Ni_In in SrIn₂S₄ (Fddd) (lattice site 32h, frac. coords 0.09 0 0.95, in the growth limit where the defect forms most readily) was studied in r²SCAN+rVV10 with HSE06 band edges (remark: further charges may be stable), where its formation energy ΔE_f with the Fermi level at the center of the bandgap equals 1.10 eV.

Within DFT-r2SCAN, a (100)-oriented surface of MnPt₈ (I4/mmm) (top layer a half-occupied layer of Pt, then 3 Pt) is found to have an electron work function of 5.44 eV.

Interstitial Y in scheelite-type YVO4 (I41/a) was studied in r²SCAN with HSE06 band edges (remark: further charges may be stable), where its unpaired electron count at charge +3 equals 0.00, its unpaired electron count at charge +2 equals 1 and its unpaired electron count at charge 0 equals 1.

Within DFT-r2SCAN, a randomly mixed alloy of Cu₂Mg₀.₅Mn₀.₅SiSe₄ (Pmn2₁) is found to have a ΔE_f of -0.58 eV/atom.

A (110)-oriented surface of ZrMn₄Al (F4̄3m) (top layer a half-occupied layer of Mn, then ZrMn₂Al) was studied in DFT-r2SCAN, where its out-of-plane displacement of outer manganese atoms (positive away from the slab centre) equals 0.10 Å.

Within r²SCAN+rVV10, Sr2FeIr (R3m) is found to have an exfoliation energy per unit area of 43.0 meV/Å², an exfoliation energy of 164 meV/atom, a monolayer density of states at the Fermi level of 0.72 per eV per atom, a single-layer work function Φ of 2.96 eV and a monolayer thickness excluding van der Waals radii of 4.05 Å.

Within r²SCAN with HSE06 band edges, N_O in Zn₂SnO₄ (Cmmm) (at (x, y, z) = (0.25, 0, 0), Wyckoff 4g) (remark: further charges may be stable) is found to have a (0/1-) defect level above the top of the valence band of 1.06 eV and a (0/1-) defect level below the bottom of the conduction band of 1.43 eV.

Al_Zn in HgZn₂S₃ (Fdd2) (on the 8a site, fractional coordinates 0, 0, 1.0) was studied in DD-RSH-CAM, where its (1+/0) defect level above the top of the valence band equals 2.59 eV and its (1+/0) defect level below the bottom of the conduction band equals 0.02 eV.